First-principles data

With PBEsol, we obtain for magnesium tantalum oxide (Mg2Ta2O7) in #227 a Poisson's ratio from the Hill-averaged bulk and shear moduli of 0.240, a longitudinal acoustic velocity (polycrystalline average) of 6.349 km/s, an aggregate shear-wave velocity VS of 3.715 km/s and a θD from elastic constants of 535.9 K.